Calculated properties

Crystal, System, Functional, Remark, Result
amorphous InGaZnO4 of low density (4.75 g/cm³), "24 Ga atoms, defect-free, quenched sample 1", LAK on r2SCAN geometries, such values missed their lab check; a learned potential made the glass, mean absolute C_Q(⁷¹Ga) (all sites) 17.3 MHz; site-averaged magnitude of the ⁷¹Ga NMR quadrupolar coupling C_Q (22 sites with 4 O in the first coordination shell) 17.8 MHz
a-SiO₂ (4.1 OH/nm²), "reaction O-H* + Mo(cht)(CO)3 → O-Mo(CO)3(cht·H)* (Mo(cht)(CO)3 = tricarbonyl(cycloheptatriene)molybdenum) at a full inhibitor layer of acetic acid (bound by AcOH + OH* → C2H3O2* + H2O; 3.4 per nm²), less one molecule per cell,, 1.45 nm² supercell", r2SCAN+rVV10, one patch of a glass that a learned potential made; the slab has a lower form, reacting H-C distance at the transition state 1.37 Å; reacting Mo-O distance at the transition state 2.24 Å; reacting O-H distance at the transition state 1.21 Å; reacting Mo-C distance at the transition state 3.31 Å